According to transition-state theory on rev-vdW-DF2//r2SCAN+rVV10, the reaction GeH4(g) → GeH3* + H* (dissociative adsorption) at the two atoms of one dimer (bare Ge and bare Ge) on adsorbate-free Si(001)-(2×1) (slab model with a 2.36 nm² lateral cell) (remark: r2SCAN+rVV10 missed its lab check on barriers) has a lg(k/s⁻¹), adsorbed state → TS, at 800 °C of 9.5 and a lg(k/s⁻¹), adsorbed state → TS, at 1000 °C of 9.9.
At the transition-state theory on HSE06-D3(BJ)//r2SCAN+rVV10 level, the etch step (*Si)2SiF2 + HF(g) + HF(g) → (*Si)SiF3 + *SiH + HF(g) (HF breaking the Si-Si back bond, with a second HF as the proton's relay; once the site has reacted with 1 HF) on Si(111) with every top Si atom bearing a single H (periodic surface cell, 1.15 nm² in area) (remark: r2SCAN+rVV10 missed its lab check on barriers) shows a log10 of the rate coefficient in s⁻¹ for crossing the activation barrier from the adsorbed state, 25 °C of -12.5, a log10 of the rate coefficient in s⁻¹ for crossing the activation barrier from the adsorbed state, 250 °C of -1.9 and a log10 of the rate coefficient in s⁻¹ for crossing the activation barrier from the adsorbed state, 600 °C of 3.8.